{"formula": "Mg4ZnGa", "sg": "P4/mmm", "case": "(110) surface, 11.5 Å film", "xc": "rMS-RPBEl", "remark": "doubtful: it includes the strain energy of another functional's geometry", "surface energy [J/m2]": 0.73}